Computed values

Task: estimate the r²SCAN shifted to the HSE06 gap result for β-OsP<sub>4</sub> (No. 2).
Answer: refractive index at 589 nm in a direction 22° from the b axis 4.05, refractive index at 589 nm for light polarized at 26° to a 4.10 and principal refractive index at 589 nm (axis inclined 6° to c) 4.27

Task: estimate the r²SCAN shifted to the HSE06 gap result for YInV2O8 (I-4m2).
Answer: n<sub>⊥c</sub> (λ = 589 nm) 2.08 and n (E ∥ c, λ = 589 nm) 2.26

Q: What does r²SCAN+rVV10 shifted to the HSE06 gap give for C<sub>16</sub>H<sub>12</sub>Cl<sub>2</sub>O<sub>4</sub> (No. 2)?
A: The principal refractive index at 589 nm (axis inclined 49° to c) is 1.67, the refractive index at 589 nm for light polarized at 30° to a is 1.85 and the refractive index at 589 nm in a direction 45° from the b axis is 1.92.

Task: estimate the r²SCAN+U shifted to the HSE06 gap result for LiZnCrF<sub>6</sub> (No. 163).
Answer: n<sub>⊥c</sub> (λ = 589 nm) 1.55 and n (E ∥ c, λ = 589 nm) 1.54

Task: estimate the r²SCAN shifted to the HSE06 gap result for LiGaCl<sub>3</sub> (No. 62).
Answer: refractive index n along [100] at λ = 589 nm 1.84, refractive index at 589 nm for light polarized along b 1.84 and n (E ∥ c, λ = 589 nm) 1.85

Task: estimate the r²SCAN shifted to the HSE06 gap result for Rb2ReF6 (P-3m1).
Answer: n<sub>⊥c</sub> (λ = 589 nm) 1.55 and n (E ∥ c, λ = 589 nm) 1.52

Task: estimate the r²SCAN shifted to the HSE06 gap result for Li<sub>4</sub>IrO<sub>5</sub> (No. 87).
Answer: n<sub>⊥c</sub> (λ = 589 nm) 3.95 and n (E ∥ c, λ = 589 nm) 3.76

Q: What does r²SCAN shifted to the HSE06 gap give for Na<sub>2</sub>Rh<sub>2</sub>GeO<sub>6</sub> (No. 12)?
A: The index of refraction at 589 nm for light polarized perpendicular to the ab-plane is 1.94, the refractive index at 589 nm for light polarized along b is 2.24 and the refractive index n along [100] at λ = 589 nm is 2.26.